## As1 P1 Sr1 Zn1 (P21/m)
r²SCAN+rVV10 results
density: 4.96 g/cm³
cohesive energy: 3.41 eV/atom
states at Fermi level: 0.023 per eV per atom

## LiZn2BO4 (I-42m)
GW (G0W0 from r²SCAN) results
calculated band gap: 5.69 eV

## In1 K3 P2 (Ibam)
r²SCAN+rVV10 results
volume: 30.8 Å³/atom

## Fe1 La2 N3 (Immm)
r²SCAN results
largest atomic moment: 2.33 μB
magnetisation: 0.00 T
lead of parallel spins over the best other order: -150 meV per magnetic atom